Calculated properties

With r2SCAN+rVV10, we obtain for Fr<sub>2</sub>CdS<sub>2</sub> (#72) a density of states effective mass for electrons of 0.25 m₀, an effective density of states for electrons at T = 300 K of 3.1e+18 per cm³, an energy difference between the first and second conduction bands of 1.72 eV, a m<sub>h</sub> of 3.6 m₀, a DOS effective mass m*<sub>DOS</sub> (holes) of 6.7 m₀ and an effective density of states in the valence band at 300 K of 4.3e+20 per cm³.
Calculations on SrAu<sub>2</sub> (#74) with r2SCAN yield a plasma frequency of 4.68 eV, a root-mean-square Fermi velocity of 8.62 ×10⁵ m/s, a resistivity–mean free path product (ρλ) of 20.0 ×10⁻¹⁶ Ω m², a lowest plasma frequency ω<sub>p</sub> of 3.93 eV, a maximum Drude plasma frequency of 5.15 eV and a resistivity scaling figure of merit ρλ for the best axis of 16.6 ×10⁻¹⁶ Ω m².
With r2SCAN, we obtain for Ba<sub>2</sub>AuGa<sub>7</sub> (#99) a Ba 5p orbital occupancy per atom of 5.9, a normalized first moment of the occupied Ba 5p projected density of states about E<sub>F</sub> of -13.49 eV, an Au 5d orbital occupancy per atom of 9.6, a normalized first moment of the occupied Au 5d projected density of states about E<sub>F</sub> of -4.99 eV, a Ga 4s orbital occupancy per atom of 1.2 and a normalized first moment of the occupied Ga 4s projected density of states about E<sub>F</sub> of -6.13 eV.
Calculations on Rb5UO5 (C2/m) with r2SCAN+U yield an absorption cross section per unit volume of a small sphere in water from 400 to 700 nm of 3.1 μm²/μm³ and an absorption cross section per unit volume of a small sphere in water from 700 to 1350 nm of 4.5 μm²/μm³.
Calculations on La4GaN2 (Cmcm) with r2SCAN yield an average volume of lanthanum atoms by Bader partitioning of 24.4 Å^3, an average volume of gallium atoms by Bader partitioning of 34.4 Å^3 and an average volume of nitrogen atoms by Bader partitioning of 17.2 Å^3.
Calculations on Nd<sub>4</sub>Al<sub>2</sub>O<sub>9</sub> (#14) with r2SCAN yield an average volume per atom of 15.1 Å^3/atom.
Calculations on C<sub>14</sub>H<sub>16</sub>CuN<sub>8</sub>O<sub>10</sub> (#2) with r2SCAN+rVV10 yield an average volume of copper atoms by Bader partitioning of 9.4 Å^3, an average volume of carbon atoms by Bader partitioning of 8.3 Å^3, an average volume of oxygen atoms by Bader partitioning of 15.7 Å^3, an average volume of nitrogen atoms by Bader partitioning of 13.1 Å^3 and an average volume of hydrogen atoms by Bader partitioning of 3.3 Å^3.
Calculations on Sc<sub>3</sub>PtN (#62) with r2SCAN yield a distance between the nearest scandium and nitrogen atoms of 2.22 Å and a distance between the nearest scandium and platinum atoms of 2.69 Å.
Calculations on La<sub>12</sub>Ni<sub>2</sub>Ir<sub>5</sub> (#12) with r2SCAN yield an Ir 5d orbital occupancy per atom of 8.0 and a normalized first moment of the occupied Ir 5d projected density of states about E<sub>F</sub> of -2.67 eV.
Calculations on C7H6MnN4O2 (P21/c) with r2SCAN+rVV10 yield an antiferromagnetic ordering temperature of 69 K, a MFA critical temperature T<sub>c</sub> of 170 K, a paramagnetic Curie temperature θ<sub>p</sub> of -170 K, a magnon bandwidth of 18 meV and a maximum magnon velocity v<sub>max</sub> of 9.0 km s⁻¹.
With HSE06, we obtain for ordered Na<sub>1.5</sub>Li<sub>0.5</sub>CeO<sub>3</sub> (#12) a calculated E<sub>g</sub> (direct) of 4.32 eV and a calculated E<sub>g</sub> (with SOC) of 4.24 eV.
With r2SCAN, we obtain for Hf<sub>3</sub>CoC (#63) an average volume of hafnium atoms by Bader partitioning of 14.8 Å^3, an average volume of cobalt atoms by Bader partitioning of 21.5 Å^3 and an average volume of carbon atoms by Bader partitioning of 14.0 Å^3.
Calculations on BaCr(PO<sub>4</sub>)<sub>2</sub> (#12) with r2SCAN+U yield a conduction-band effective mass of 1.40 m₀.
Calculations on Rb2LiPuBr6 (P21/c) with r2SCAN+rVV10 shifted to the HSE06 gap yield an E<sub>onset</sub> (direct absorption, α = 1/μm) of 3.73 eV, a calculated absorption threshold measured from the band-gap energy of 0.28 eV, an E<sub>onset</sub> (direct absorption, α = 10/μm) of 5.92 eV, an absorption coefficient at 589 nm from direct transitions of 0.00 per μm and a photovoltaic efficiency limit of a 0.5 μm film from direct optical transitions of 0.3 %.
Calculations on Y<sub>4</sub>BiSe<sub>2</sub> (#63) with r2SCAN+rVV10 yield a Se 4p orbital occupancy per atom of 4.5 and a normalized first moment of the occupied Se 4p projected density of states about E<sub>F</sub> of -5.17 eV.
Calculations on ScPd<sub>8</sub>Sb<sub>2</sub> (#12) with r2SCAN yield an absorption cross section per unit volume of a small sphere in water from 400 to 700 nm of 15 μm²/μm³ and an absorption cross section per unit volume of a small sphere in water from 700 to 1350 nm of 5.3 μm²/μm³.
With r2SCAN, we obtain for Sc<sub>6</sub>Zn<sub>5</sub>Al (#65) a G of 50.8 GPa, a Young's modulus of 126 GPa, a Poisson's ratio (μ) of 0.24, a ρ<sub>calc</sub> of 4.63 g/cm3, a K of 82.0 GPa and a universal elastic anisotropy index of 1.6.
With r2SCAN, we obtain for Na<sub>2</sub>MgPt<sub>2</sub>O<sub>6</sub> (#12) an average volume of sodium atoms by Bader partitioning of 8.2 Å^3, an average volume of magnesium atoms by Bader partitioning of 4.6 Å^3, an average volume of platinum atoms by Bader partitioning of 13.0 Å^3 and an average volume of oxygen atoms by Bader partitioning of 13.9 Å^3.
Calculations on RhIr2Ga3 (P4/mmm) with r2SCAN yield an optical reflectivity R at 450 nm of 47 %, an optical reflectivity R at 550 nm of 46 %, an optical reflectivity R at 633 nm of 47 % and an optical reflectivity R at 650 nm of 48 %.
Calculations on Zr<sub>2</sub>RuGe<sub>2</sub> (#12) with r2SCAN yield a plasma frequency of 2.58 eV, a root-mean-square Fermi velocity of 3.61 ×10⁵ m/s, a resistivity–mean free path product (ρλ) of 28.2 ×10⁻¹⁶ Ω m², a lowest plasma frequency ω<sub>p</sub> of 2.36 eV, a maximum Drude plasma frequency of 2.84 eV and a resistivity scaling figure of merit ρλ for the best axis of 26.0 ×10⁻¹⁶ Ω m².
With r2SCAN, we obtain for Co<sub>3</sub>Ru (#187) an elastic tensor component C<sub>11</sub> of 407 GPa, an elastic tensor component C<sub>12</sub> of 181 GPa, an elastic tensor component C<sub>13</sub> of 140 GPa, an elastic tensor component C<sub>33</sub> of 436 GPa and an elastic tensor component C<sub>44</sub> of 96.3 GPa.
Calculations on MgPdAuGa (#216) with r2SCAN yield a G of 29.1 GPa, a Young's modulus of 81.0 GPa, a Poisson's ratio (μ) of 0.39, a ρ<sub>calc</sub> of 10.4 g/cm3, a K of 122 GPa and a universal elastic anisotropy index of 4.0.
Calculations on Rb<sub>2</sub>KMoF<sub>6</sub> (#225) with r2SCAN+U yield a calculated E<sub>g</sub> (direct) of 4.00 eV.
With r2SCAN, we obtain for PtGe<sub>2</sub> (#2) an E<sub>form</sub> of -0.23 eV per atom.
Calculations on C24H32N10NiO10 (P-1) with r2SCAN+rVV10 yield an effective electron mass at 12° to the [01−1] direction of 10 m₀, an effective mass of electrons at an angle of 17° to the crystallographic a axis of 14 m₀ and an effective electron mass at 16° to the [011] direction of 29 m₀.
Calculations on SrNbV<sub>2</sub>O<sub>8</sub> (#164) with r2SCAN+U yield an average volume per atom of 15.2 Å^3/atom.
With r2SCAN+rVV10, we obtain for C<sub>9</sub>H<sub>13</sub>Cl<sub>2</sub>N<sub>3</sub>O (#2) a conduction-band effective mass of 6.80 m₀.
Calculations on RbTlCuCl<sub>5</sub> (#15) with r2SCAN+U+rVV10 yield an E<sub>form</sub> of -1.19 eV per atom.
Calculations on AuGeTe (P21/c) with r2SCAN+rVV10 yield an Au 5d contribution to N(E<sub>F</sub>) in states per eV per Au atom of 0.14, a Ge 4s contribution to N(E<sub>F</sub>) in states per eV per Ge atom of 0.13, a Ge 4p contribution to N(E<sub>F</sub>) in states per eV per Ge atom of 0.24, a Te 5s contribution to N(E<sub>F</sub>) in states per eV per Te atom of 0.023 and a Te 5p contribution to N(E<sub>F</sub>) in states per eV per Te atom of 0.34.
With r2SCAN, we obtain for BaAu<sub>4</sub>Sn<sub>4</sub> (#12) a plasma frequency of 4.27 eV, a root-mean-square Fermi velocity of 6.33 ×10⁵ m/s, a resistivity–mean free path product (ρλ) of 18.6 ×10⁻¹⁶ Ω m², a lowest plasma frequency ω<sub>p</sub> of 3.31 eV, a maximum Drude plasma frequency of 5.01 eV and a resistivity scaling figure of merit ρλ for the best axis of 13.3 ×10⁻¹⁶ Ω m².
With r2SCAN, we obtain for monoclinic AgAlMo2O8 (C2/c) an E<sub>form</sub> of -2.13 eV per atom.
Calculations on Sc<sub>6</sub>FeGe<sub>2</sub> (#189) with r2SCAN yield a local magnetic moment on Fe of -2.43 Bohr magnetons.